Crystal, Space group, Method, Remark, ΔEf [eV per atom]
MgZn2CdTe4, Pm, PBEsol+D3(BJ), doubtful: it includes the strain energy of another functional's geometry, -0.38
Sr4PbTe4Se, Cm, SevenNet-l3i5 (machine-learned potential), -, -1.54
Zr2NbTe2, "I4/mmm, tetragonal", HSE06+D3(BJ), -, -0.83
Ti3Ir2NiGa3, "P-62m, hexagonal", optPBE-vdW, -, -0.73
Lu3Al, "Pm-3m, cubic", r²SCAN, -, -0.21
Pb2CdSe2Te, P3m1, MACE-MPA-0 (machine-learned potential), -, -0.49
MoGe, Pm-3m, GGA-PBEsol, -, 0.06
Rb5KSOTe, "P4mm, tetragonal", r2SCAN+D3(BJ)-ATM, doubtful: it includes the strain energy of another functional's geometry, -1.13
Ba3Y, Fm-3m, AM05, -, 0.21
AuVO3, "R-3, rhombohedral", BLYP, -, -1.59
Ca2La2CuAgP4, Cm, SCAN+rVV10, doubtful: it includes the strain energy of another functional's geometry, -1.17
Nb6CN2, "P-31m, trigonal", MS-PBEl, -, -0.78